Simulation summary

the gas-phase dissociation SiH3(OtBu) → SiH3 + OtBu
functional: B2GP-PLYP-D3(BJ)//ωB97X-D3(BJ)
remark: not checked against measurements
bond strength (BDE, 0 K): 4.76 eV

SiH2N(C(CH3)(NCH3))(CH3) adsorbed on Ru(0001)
functional: rev-vdW-DF2
remark: some starts fell apart, so it may be short-lived
N–Si bond length in the adsorbate: 1.85 Å
longest Si–H bond in the adsorbed species: 1.78 Å

low-density a-InGaZnO4 (ρ = 4.75 g/cm³), Zn atom (bonded to 4 O; 2.77 Å from the defect) at interstitial H (charge -1; as H on metal; nearest metals In at 1.8 Å, Ga at 2.7 Å, Zn at 2.8 Å, Ga at 3.1 Å and In at 3.3 Å)
functional: DFT (r2SCAN)
remark: such values missed their lab check; a learned potential made the glass; usually not the lowest form at this charge
C_Q(⁶⁷Zn): 36.4 MHz
electric field gradient asymmetry parameter: 0.74

chlorinated α-Al2O3(0001), with 5.1 terminal Cl and 5.1 bridging OH per nm², band of the bend of OH bonded to three Al (the higher in wavenumber of 2 such; 7 modes per cell), in-plane cell area of 1.4 nm²
functional: DFT-PBEsol
remark: not checked against measurements; rough, from few k-points
absolute IR intensity A per cell (E ∥ surface, both directions summed): 2200 km/mol

clean Rh(111), intact adsorbed SiMe3(NHSiMe3), areal coverage of 1.01 per square nanometer
functional: r2SCAN on r2SCAN+rVV10 geometries
remark: at best metastable, as a reacted form is lower
work function of the adsorbate-covered surface: 4.30 eV

Mg monomer on Mg(0001)
functional: DFT-PBEsol
remark: the same calculation in r2SCAN+rVV10 missed its lab check on metal adatoms
adatom adsorption energy, E_ads = E(slab+atom) − E(slab) − E(atom): -0.819 eV

one Ga atom on free-standing pristine monolayer 1T-SnS2
functional: HSE06+rVV10 on r2SCAN+rVV10 geometries
remark: not checked against measurements; a trap on the path costs more to leave
through-plane migration barrier across the sheet from the landing site: 2.88 eV

hydroxylated m-ZrO2(-111) with 4.5 bridging OH/nm², acetic acid adsorbed, A = 1.33 nm² per cell
functional: rev-vdW-DF2//r2SCAN+rVV10
remark: not checked against measurements; includes a rearrangement of the surface
molecular adsorption energy, E(surface + molecule) − E(surface) − E(molecule): -1.36 eV

W (wolfram) (Im-3m), unsupported 0.45-nm-thick nanosheet with (110) faces, made, d = 2 ML, current parallel to [001], T = 300 K
functional: DFT (r2SCAN)
remark: not checked against measurements
width-normalised Sharvin conductance GSh/W: 8.86 G₀/nm
Sharvin conductance per unit area: 1.53 ×10¹⁵ S/m²
ballistic conductance per unit area normalised by its bulk value: 1.75
σ/σ_bulk (same constant τ): 1.21

c-elemental silicon, Zn–Ge complex (ZnSi–GeSi), charge +1, spin 3/2, about C3v symmetry, nucleus: Si with 3 Si at 2.35 to 2.36 Å and 1 Ge at 2.39 Å, 3.95 Å from the atom with the most spin, mean of 3 alike
functional: DD-PBE0 on HSE06 geometries
remark: the ground state is unsure; probably depends on the cell's size; sensitive to the k-mesh
net spin within the atom's Voronoi cell: 0.043 electrons

Pt (platinum) (Fm-3m), Cl diffusing interstitially, Cl2 pressure of 1 bar, dilute limit assumed, compound phases excluded
functional: PBEsol + harmonic transition-state theory on rescaled r2SCAN geometries and vibrations
remark: not checked against measurements; run without spin, though r2SCAN would give the crystal moments; the small cell strains the interstitial, raising its energy; the small cell strains the saddle, raising its energy
log10 P (permeability in atoms/m/s, T = 100 °C): -68.9
log10 P (permeability in atoms/m/s, T = 400 °C): -30.3
log10 P (permeability in atoms/m/s, T = 800 °C): -12.3

Ta_6 cluster adsorbed on Ti(0001), without surface reaction
functional: r2SCAN+rVV10
remark: this method missed its lab check; the slab's magnetism may be an artefact
energy of the heaped or upright form less the flat-lying form: -0.59 eV